{"formula": "AuIn2Sc3", "sg": "P4/mmm", "case": "point defect Zn_{In}, 1 out of 8", "xc": "r2SCAN", "a [Å]": 3.405, "c [Å]": 10.91, "⟨dNN⟩ (dopant site, 14-fold coordination) [Å]": 3.213, "relative change in mean atomic volume [%]": -1.453}